Simulation summary

At the PBEsol level, MoWP3Sb (#8) shows a N(E) within ~0.2 eV of EF of 0.179 states/eV per atom.
According to PBE, MnCuP (#129) (-1.2% uniaxial deformation along [100]) has a N(E) within ~0.2 eV of EF of 0.304 states/eV per atom, a maximum site-projected spin moment of 2.808 μB, an energy difference ΔE with respect to the unstrained lattice of 0.823 meV per atom and a uniaxial tensile stress (negative in compression) of -1.536 GPa.
According to PBEsol, Pt2Co4PdCu (#10) has a N(E) within ~0.2 eV of EF of 1.110 states/eV per atom, a spin polarization P close to the Fermi level of -69.13 % and a maximum site-projected spin moment of 1.801 μB.
At the PBEsol level, Ti2GeO (#65) (at the lattice parameters of Ti2SnO) shows a N(E) within ~0.2 eV of EF of 0.393 states/eV per atom and a Fermi-surface average of vF of 3.512 10⁵ m/s.
According to r2SCAN, CuCd (Pm-3m) has a N(E) within ~0.2 eV of EF of 0.247 states/eV per atom.
According to PBE, Nb4WC5 (#166) has a N(E) within ~0.2 eV of EF of 0.407 states/eV per atom.
According to LDA, InBNSb (#8) (pressure: 1.5 GPa) has a N(E) within ~0.2 eV of EF of 0.304 states/eV per atom and a Fermi-surface average of vF of 7.209 10⁵ m/s.
At the PBE level, NbTiO4 (#119) shows a N(E) within ~0.2 eV of EF of 0.579 states/eV per atom, a spin polarization P close to the Fermi level of 71.76 %, a maximum site-projected spin moment of 0.358 μB and an energy relative to the P-421m phase of 6.09 meV per atom.
At the AM05 level, TiAg (P-6m2) shows a N(E) within ~0.2 eV of EF of 1.307 states/eV per atom and a Fermi-surface average of vF of 2.662 10⁵ m/s.
At the PBEsol level, BaGeO2S (#123) (at the lattice parameters of BaTiO2S) (remark: doubtful) shows a N(E) within ~0.2 eV of EF of 0.247 states/eV per atom.
At the PBEsol level, Be (Im-3m) (remark: doubtful) shows a N(E) within ~0.2 eV of EF of 0.120 states/eV per atom.
According to PBE, Ni2Pt2GeSi3 (#6) (biaxial ε∥ = +0.8%, (100) plane) has a N(E) within ~0.2 eV of EF of 0.363 states/eV per atom and an avg. in-plane stress (+ = tension) of 1.851 GPa.
According to LDA, Pd2RhIr (#12) (-1% uniaxial deformation along [001]) has a N(E) within ~0.2 eV of EF of 1.440 states/eV per atom and a Fermi-surface average of vF of 3.459 10⁵ m/s.
According to PBE, an ultrathin sheet of HfSeTe (at the lattice parameters of MoSeTe) has a N(E) within ~0.2 eV of EF of 0.307 states/eV per atom.
At the vdW-DF-cx level, SnC (P3m1) shows a N(E) within ~0.2 eV of EF of 0.230 states/eV per atom.
According to PBE+D3(BJ), ZrTiSe4 (P2/m) (+1.5% biaxial strain in the (100) plane, other dimensions held) has a N(E) within ~0.2 eV of EF of 0.194 states/eV per atom, an energy difference ΔE with respect to the unstrained lattice of 3.850 meV per atom and an avg. in-plane stress (+ = tension) of 1.917 GPa.